| formula | symmetry | system | method | remark | directionally averaged hole effective mass (harmonic mean) [m₀] |
|---|---|---|---|---|---|
| MgCdHF$_{3}$ | Cmcm | +0.5% equibiaxial strain in (001) | GLLB-SC | doubtful | 1.662 |